When Na$_2$LaSbTe$_2$S$_2$ in P2/m is calculated with PET-OMAD-S (machine-learned potential) (remark: doubtful: the cell and its end members may not have kept one structure), the mixing enthalpy with respect to P2/m Na$_2$LaSbTe$_4$ and P2/m Na$_2$LaSbS$_4$ is 6.775 meV atom⁻¹.

We ran HSE06 hybrid DFT on Na$_2$LaSbTe$_3$S in Pm (remark: doubtful: the cell and its end members may not have kept one structure) and found that its mixing enthalpy with respect to P2/m Na$_2$LaSbTe$_4$ and P2/m Na$_2$LaSbS$_4$ is -6.803 meV atom⁻¹.

When Na2LaSbTeS3 in Pm is calculated with DFT (PBEsol) (remark: doubtful: the cell and its end members may not have kept one structure), the mixing enthalpy with respect to P2/m Na$_2$LaSbTe$_4$ and P2/m Na$_2$LaSbS$_4$ is 2.498 meV atom⁻¹.